Calculated properties

SrPdIn$_{3}$ in I4mm, tetragonal | r2SCAN | K$_{0}$ 57 GPa
C$_{16}$H$_{10}$N$_{4}$ in P2$_{1}$/c, monoclinic | r2SCAN+rVV10 | E$_{hull}$ 224 meV per atom | cohesion energy 5.47 eV/atom | density ρ 1.54 g/cm³
Ca$_{3}$Mg$_{7}$Sn$_{4}$ in C2/m, monoclinic | HSE06 | computed energy band gap 0.0 eV
Ag$_{9}$Zn$_{2}$Al in P4/mmm, tetragonal | r2SCAN | orbital-resolved DOS at E$_{F}$ for Ag 4d (eV⁻¹ per Ag atom) 0.046 | orbital-resolved DOS at E$_{F}$ for Zn 3d (eV⁻¹ per Zn atom) 0.004 | orbital-resolved DOS at E$_{F}$ for Al 3p (eV⁻¹ per Al atom) 0.59
Mn4CrTe8 in C2/m | r2SCAN+rVV10 | Te 5p electron count per atom (filled states) 4.5 | tellurium 5p band centre (filled states only, Fermi level at zero) -3.06 eV
Ba$_{2}$MgFeO$_{6}$ in Fm$\bar{3}$m, cubic | r2SCAN+U | mean Bader atomic volume of barium 20.4 Å3 | mean Bader atomic volume of magnesium 4.7 Å3 | mean Bader atomic volume of iron 6.2 Å3 | mean Bader atomic volume of oxygen 12.5 Å3
Rb$_{2}$Na$_{3}$InBr$_{6}$ in C2/m, monoclinic | r2SCAN+rVV10 | electron band mass 1.00 m_0
Cr$_{2}$Cu$_{2}$As$_{3}$O in P4/nmm, tetragonal | r2SCAN+rVV10 | magnetic moment 0.0 μ_B/atom
TiTa$_{3}$Mo in Cm, monoclinic | r2SCAN | ħω_p 4.75 eV | r.m.s. Fermi speed 3.83 ×10⁵ m/s | λ × ρ$_{0}$ 9.05 ×10⁻¹⁶ Ω m² | lowest free-carrier plasma energy 4.44 eV | maximum plasma frequency 5.01 eV | ρ × λ (best axis) 8.24 ×10⁻¹⁶ Ω m²
RbFeBr$_{3}$ in C2/c, monoclinic | r2SCAN+U+rVV10 | electron effective mass at 15° from [101] 4.3 m_0 | effective electron mass at 23° to the c direction 4.8 m_0 | m$_{e}$*[010] 22 m_0
TaMnFeSi in F$\bar{4}$3m, cubic | r2SCAN | Si 3p electron count per atom (filled states) 3.0 | occupied Si 3p band center relative to the valence band maximum -4.61 eV
Y$_{3}$NiGe$_{3}$ in C2/m, monoclinic | r2SCAN | ħω_p 2.34 eV | r.m.s. Fermi speed 2.97 ×10⁵ m/s | λ × ρ$_{0}$ 28.1 ×10⁻¹⁶ Ω m² | lowest free-carrier plasma energy 2.13 eV | maximum plasma frequency 2.66 eV | ρ × λ (best axis) 21.9 ×10⁻¹⁶ Ω m²
SrRuRhP$_{2}$ in I$\bar{4}$m2, tetragonal, 99Ru Mössbauer resonance | r2SCAN | isomer shift (IS) at the Ru site relative to Ru metal -0.39 mm/s | e²qQ for Ru 0.09 mm/s | EFG tensor eigenvalue V$_{zz}$ for Ru 1.19 ×10²¹ V/m² | Ru quadrupolar asymmetry parameter η$_{Q}$ 0.00
C$_{7}$H$_{9}$CuMo$_{3}$N$_{5}$O$_{10}$ in P2$_{1}$/m, monoclinic | r2SCAN+rVV10 | mean Bader atomic volume of copper 9.3 Å3 | mean Bader atomic volume of molybdenum 9.1 Å3 | mean Bader atomic volume of carbon 9.5 Å3 | mean Bader atomic volume of oxygen 15.2 Å3 | mean Bader atomic volume of nitrogen 12.3 Å3 | mean Bader atomic volume of hydrogen 5.8 Å3
NiPt4Au in P4/mmm | r2SCAN | mean net atomic charge of Ni from Bader analysis 0.50 e | mean net atomic charge of Pt from Bader analysis -0.14 e | mean net atomic charge of Au from Bader analysis 0.04 e
PaOsSn in P$\bar{6}$2m, hexagonal | r2SCAN | Im ε$_{inter}$ at ħω = 3 eV 22 | Im ε$_{inter}$ at ħω = 5 eV 13
Ta$_{3}$Nb$_{2}$Au in P4/mmm, tetragonal | r2SCAN | ħω_p 5.18 eV | r.m.s. Fermi speed 4.78 ×10⁵ m/s | λ × ρ$_{0}$ 9.31 ×10⁻¹⁶ Ω m² | lowest free-carrier plasma energy 3.63 eV | maximum plasma frequency 5.80 eV | ρ × λ (best axis) 7.53 ×10⁻¹⁶ Ω m²
Sc2AsTe in R3m | r2SCAN | 11 component of the elastic stiffness tensor in Voigt notation 139 GPa | 12 component of the elastic stiffness tensor in Voigt notation 42.9 GPa | 13 component of the elastic stiffness tensor in Voigt notation 46.9 GPa | 33 component of the elastic stiffness tensor in Voigt notation 153 GPa | 44 component of the elastic stiffness tensor in Voigt notation 53.8 GPa | 14 component of the elastic stiffness tensor in Voigt notation -8.0 GPa
PtIn$_{6}$Bi$_{2}$ in P$\bar{6}$2m, hexagonal | r2SCAN+rVV10 | atomic volume 26 Å3/atom
TlGeBrF$_{6}$ in P1, triclinic | r2SCAN | mean net atomic charge of Tl from Bader analysis 1.63 e | mean net atomic charge of Ge from Bader analysis 2.78 e | mean net atomic charge of Br from Bader analysis -0.12 e | mean net atomic charge of F from Bader analysis -0.72 e
NaLi4AuO4 in C2/m | r2SCAN | atomic volume 11 Å3/atom
Pd$_{4}$Pt$_{3}$Cu$_{2}$ in C2/m, monoclinic | r2SCAN | DOS(E$_{F}$) (with SOC) 1.01 per eV per atom
K2LiSnCl5 in Cmc21, 119Sn Mössbauer spectrum | r2SCAN+rVV10 | isomeric shift of Sn referred to CaSnO$_{3}$ or SnO$_{2}$ 3.86 mm/s | quadrupolar splitting for Sn 1.28 mm/s | EFG tensor eigenvalue V$_{zz}$ for Sn -14.9 ×10²¹ V/m² | Sn quadrupolar asymmetry parameter η$_{Q}$ 0.49
CuAl2Se4 in I-42m | r2SCAN | L* 40 | CIELAB a* 1 | yellowness (b*) -10 | chroma C* 10